Computed values

gaseous Mo(CO)5(PF3), name: pentacarbonyl(trifluorophosphine)molybdenum | G0W0@ωB97X-D3(BJ)//ωB97X-D3(BJ) (remark: not checked against measurements) | electron binding energy of occupied level 13, numbered downward from the highest with degenerate levels taken together 19.1 eV | electron binding energy of occupied level 14, numbered downward from the highest with degenerate levels taken together 19.3 eV | electron binding energy of occupied level 15, numbered downward from the highest with degenerate levels taken together 19.5 eV | electron binding energy of occupied level 16, numbered downward from the highest with degenerate levels taken together 22.6 eV | electron binding energy of occupied level 17, numbered downward from the highest with degenerate levels taken together 34.9 eV | electron binding energy of occupied level 18, numbered downward from the highest with degenerate levels taken together 38.3 eV
orthorhombic HfO2 [Pca21], N incorporated on the O sublattice neighboring C incorporated on the O sublattice (N_O–C_O), charge 0, spin 1/2, on the O site with 4 Hf at a mean 2.18 Å and the O site with 4 Hf at a mean 2.18 Å, about C1 symmetry, nucleus: Hf with 6 O at 2.02 to 2.25 Å and 1 N at 2.53 Å, 3.6 Å from the atom with the most spin | PBEsol on HSE06 geometries (remark: the electron may be partly the host's own; the isotropic part lacks core polarization) | A_iso(¹⁷⁷Hf) 32.3 MHz | ¹⁷⁷Hf anisotropic hyperfine parameter b (A∥ = a + 2b) 2.98 MHz